* monoclinic Sc$_2$Zr$_2$N$_3$ [C2/m]: linear response in r²SCAN total EPC strength 0.32
* rhombohedral Tm$_2$Zn$_{17}$ [R$\bar{3}$m]: linear response in r²SCAN total EPC strength 0.30
* tetragonal Sc$_5$GeS$_4$ [I4/m]: linear response in r²SCAN total EPC strength 0.40
* tetragonal Hf$_3$Ge$_2$ [P4/mbm]: linear response in r²SCAN total EPC strength 0.48
* orthorhombic SmPtGe [Pnma]: linear response in PBEsol total EPC strength 0.559
* HoPtGe [Pnma]: linear response in r²SCAN total EPC strength 0.51
* Ni2AgSi4 [R-3m]: linear response in r²SCAN total EPC strength 0.29
* orthorhombic zirconium monogermanide [Pnma]: linear response in r²SCAN total EPC strength 0.14
* tetragonal CaRuB [P4/nmm]: linear response in r²SCAN total EPC strength 0.37
* orthorhombic Ti$_4$GeSi$_7$ [I2$_1$2$_1$2$_1$]: linear response in r²SCAN total EPC strength 0.30
* monoclinic Mo$_3$Al$_2$Si$_4$ [C2]: linear response in r²SCAN total EPC strength 0.40
* monoclinic Ho$_2$Ir$_2$Si [C2/c]: linear response in r²SCAN total EPC strength 0.75
* Ca2Pt3Sn5 [Cmc21]: linear response in r²SCAN total EPC strength 0.26
* tetragonal NdNiRuGe$_2$ [P4/nmm]: linear response in r²SCAN total EPC strength 0.47
* tetragonal Hf$_2$Ge [I4/mcm]: linear response in r²SCAN total EPC strength 0.31
* hexagonal HfZrCu$_2$Ga$_2$ [P$\bar{6}$m2]: linear response in PBEsol total EPC strength 0.21
* SrPdIn [Pnma]: linear response in r²SCAN total EPC strength 0.30
* monoclinic Sc$_3$ZrN$_3$ [C2/m], spin-orbit: if heavy: linear response in r²SCAN total EPC strength 0.42
* NiAs-type TiAs [P63/mmc]: linear response in r²SCAN total EPC strength 0.33
* Zr4BN3 [Pm-3m]: linear response in r²SCAN total EPC strength 0.60
* InSb4Te7 [P-3m1]: linear response in PBEsol total EPC strength 0.60
* tetragonal Zr$_2$TaC$_3$ [I4/mmm]: linear response in r²SCAN total EPC strength 0.52
* rhombohedral La$_2$SeCl$_2$ [R$\bar{3}$m]: linear response in PBEsol total EPC strength 0.35
* rhombohedral ScTi$_3$N$_4$ [R$\bar{3}$m], spin-orbit: if heavy: linear response in r²SCAN total EPC strength 0.61